DFT results

We ran DFT (LDA) on germanium diselenide (GeSe$_2$) (No. 164) (on the lattice of TiSe2) (remark: doubtful) and found that its Fermi velocity averaged over the Fermi surface is 4.507 10⁵ m/s.